TlLiO₂ [I4₁/amd, tetragonal] by r2SCAN+rVV10 => crystal density 8.59 g/cm^3, energy of cohesion 3.71 eV per atom
Al₂La₃N₃ [I4/mmm, tetragonal] by r²SCAN => cell volume per atom 18.3 A^3/atom
Nb₄Ba₃O₁₂ [Im-3m, cubic] by r²SCAN => bulk modulus B0 192 GPa
alpha-NaFeO2 [R-3m] by PBE0 => ΔEf -1.76 eV per atom [lab value: formation enthalpy -698 kJ/mol (trigonal, 298 K)]
PbIn₂P₂(0001) slab [P6₃/mmc, hexagonal] by r2SCAN+rVV10 => WF 3.17 eV
SnLaCaSbO₇ [Imma, orthorhombic] by HSE06 => calculated minimum direct band gap 3.32 eV
AcInO3 [Imma] by HSE06 => calculated minimum direct band gap 3.89 eV, calculated energy gap including spin-orbit interaction 3.89 eV
TiBaN₂ [Pbca, orthorhombic] by HSE06 => calculated bandgap energy 2.99 eV